Computed values

Formula, Case, Theory, Remark, Outward movement of the Al atom [Å]
fluorinated α-Al₂O₃(0001) with 10.2×10¹⁴ F/cm², "top Al atom (originally bonded to 3 F and 3 O) carrying 3 NMe2 (the surface has 3 F fewer), with surface reconstruction, 1.37 nm² surface cell", r²SCAN+rVV10, "a state may be metastable; the surface has many rebuilt forms, and lower ones may exist", 0.26